Simulation summary

## Al4Sb3As (P-43m), substitutional P impurity at the Al site, alloy with an ordered atomic arrangement
r²SCAN+rVV10 results
Bader charge of the P atom (defect charge +2): -0.42 e
Bader charge of the P atom (defect charge +1): -0.36 e
Bader charge of the P atom (defect charge 0): -0.30 e